Computed values

Compound  Space group  Theory  Result
Ca5As3F  No. 140  DFT (r2SCAN)  fluorine electric field gradient (Vzz) 0.55 ×10²¹ V/m²; asymmetry parameter of the electric field gradient at F 0.00
CaCu2AlS4 (calcium copper aluminum sulfide)  No. 121  DFT (r2SCAN)  calcium electric field gradient (Vzz) 0.39 ×10²¹ V/m²; asymmetry parameter of the electric field gradient at Ca 0.00; magnitude of the Ca quadrupole coupling constant 0.380 MHz; highest ν_NQR(Ca) 0.081 MHz; copper electric field gradient (Vzz) 2.03 ×10²¹ V/m²; asymmetry parameter of the electric field gradient at Cu 0.00
Sr-Ni-Sn compound Sr2NiSn6  No. 164  DFT (r2SCAN)  strontium electric field gradient (Vzz) 0.92 ×10²¹ V/m²; asymmetry parameter of the electric field gradient at Sr 0.00; magnitude of the Sr quadrupole coupling constant 6.81 MHz; highest ν_NQR(Sr) 1.13 MHz; nickel electric field gradient (Vzz) -0.91 ×10²¹ V/m²; asymmetry parameter of the electric field gradient at Ni 0.00
CuAu-I-type IrMn  -  DFT (r2SCAN)  manganese electric field gradient (Vzz) -0.96 ×10²¹ V/m²; asymmetry parameter of the electric field gradient at Mn 0.00; magnitude of the Mn quadrupole coupling constant 7.69 MHz; highest ν_NQR(Mn) 2.31 MHz
TlInF3 (thallium indium fluoride)  No. 139  DFT (r2SCAN)  thallium electric field gradient (Vzz) -2.10 ×10²¹ V/m²; asymmetry parameter of the electric field gradient at Tl 0.00; indium electric field gradient (Vzz) -21.5 ×10²¹ V/m²; asymmetry parameter of the electric field gradient at In 0.00; magnitude of the In quadrupole coupling constant 401 MHz; highest ν_NQR(In) 66.8 MHz
CuMgFeF6  P42nm  r2SCAN+U  copper electric field gradient (Vzz) 23.7 ×10²¹ V/m²; asymmetry parameter of the electric field gradient at Cu 0.23; magnitude of the Cu quadrupole coupling constant 126 MHz; highest ν_NQR(Cu) 63.7 MHz; magnesium electric field gradient (Vzz) -1.26 ×10²¹ V/m²; asymmetry parameter of the electric field gradient at Mg 0.74
RbTl2WF6 (rubidium thallium tungsten fluoride)  No. 12  r2SCAN+U  rubidium electric field gradient (Vzz) -6.06 ×10²¹ V/m²; asymmetry parameter of the electric field gradient at Rb 0.32; magnitude of the Rb quadrupole coupling constant 19.5 MHz; highest ν_NQR(Rb) 9.94 MHz; thallium electric field gradient (Vzz) 4.40 ×10²¹ V/m²; asymmetry parameter of the electric field gradient at Tl 0.57
YAuZn3  Cmcm  DFT (r2SCAN)  yttrium electric field gradient (Vzz) 6.25 ×10²¹ V/m²; asymmetry parameter of the electric field gradient at Y 0.01
antiferroelectric WMgPb2O6  -  DFT (r2SCAN)  lead electric field gradient (Vzz) -19.5 ×10²¹ V/m²; asymmetry parameter of the electric field gradient at Pb 0.37; magnesium electric field gradient (Vzz) 0.99 ×10²¹ V/m²; asymmetry parameter of the electric field gradient at Mg 0.32; magnitude of the Mg quadrupole coupling constant 4.78 MHz; highest ν_NQR(Mg) 1.40 MHz
Cr-Mn-Ni compound CrMnNi2  No. 119  DFT (r2SCAN)  chromium electric field gradient (Vzz) 0.49 ×10²¹ V/m²; asymmetry parameter of the electric field gradient at Cr 0.00; magnitude of the Cr quadrupole coupling constant 1.77 MHz; highest ν_NQR(Cr) 0.883 MHz; manganese electric field gradient (Vzz) 0.70 ×10²¹ V/m²; asymmetry parameter of the electric field gradient at Mn 0.00
ZrNbNiSi2 (zirconium niobium nickel silicide)  No. 12  DFT (r2SCAN)  zirconium electric field gradient (Vzz) -0.84 ×10²¹ V/m²; asymmetry parameter of the electric field gradient at Zr 0.35; magnitude of the Zr quadrupole coupling constant 3.57 MHz; highest ν_NQR(Zr) 1.05 MHz; niobium electric field gradient (Vzz) 3.98 ×10²¹ V/m²; asymmetry parameter of the electric field gradient at Nb 0.99
Sr-Pd-Ga compound Sr2PdGa5  No. 63  DFT (r2SCAN)  palladium electric field gradient (Vzz) 15.9 ×10²¹ V/m²; asymmetry parameter of the electric field gradient at Pd 0.23; magnitude of the Pd quadrupole coupling constant 253 MHz; highest ν_NQR(Pd) 75.2 MHz